* α-AgGaO2 (space group R-3m): r2SCAN Debye-averaged speed of sound 2.68 km s⁻¹, maximum sound velocity over all directions 7.86 km s⁻¹, slowest speed of sound in any crystal direction 1.38 km s⁻¹, longitudinal acoustic impedance of the polycrystalline aggregate 40.5 MRayl, Cahill's glass limit of the phonon thermal conductivity at 300 K 1.00 W/m-K